First-principles data

1. monoclinic Sc2MgSe2Te2 (space group C2), lattice parameters set to MgAl2Se2Te2 values: DFT (PBEsol) electron band mass 1.36 m_0
2. tetragonal Ir6MnTa (space group P4/mmm), parallel spin alignment: WC maximum site-projected spin moment 2.887 μB
3. Cs2Na3Br5 (space group C2/m): SCAN electron band mass 0.37 m_0
4. Pb4SSe3 (space group Cmmm): DFT (PBEsol) (remark: doubtful: the gap is so narrow that the bands may be crossed or inverted) calculated Eg 0.11 eV
5. rhombohedral CuLuO2 (space group R-3m): AM05 (remark: doubtful: it includes the strain energy of another functional's geometry) E_f -2.41 eV/atom
6. orthorhombic Al7CoTa2Ti2 (space group Imm2): MS0 magnetic moment per atom 0.12 μ_B/atom
7. monoclinic HfWSiGe3 (space group C2): PET-OMat-S (machine-learned potential) E_f -0.18 eV/atom
8. Sn3P4 (space group P-43m), +1.6% biaxial strain in the (111) plane: HSE06 hybrid DFT average volume per atom 25.6 A^3/atom
9. rhombohedral SrAu4As2 (space group R-3m): mBEEF E_f -0.41 eV/atom
10. orthorhombic CuMoHf6 (space group Pmmm): DFT (PBEsol) average volume per atom 19.2 A^3/atom
11. tetragonal HfPb4Ba2O8 (space group I4/mmm): LAK calculated minimum vertical band gap 1.235 eV
12. Ag2CdSnS4 (space group Ama2): HSE06 hybrid DFT calculated Eg 1.11 eV